Calculated properties

Calculations on the tetragonal yttrium oxyfluoride(101) surface with r²SCAN yield a γ_surf of 0.8 J/m².

With r²SCAN+rVV10, we obtain for PbSnF6 in No. 148 a total magnetic moment per atom of 0.0 μB/atom.